First-principles data

## Cu2GaAlSe2S2 in P1
r2SCAN+D3(BJ) results
remark: doubtful: it includes the strain energy of another functional's geometry
ΔH_mix relative to Cu2GaAlSe4 (I-4) and Cu2GaAlS4 (I-4): 4.419 meV/atom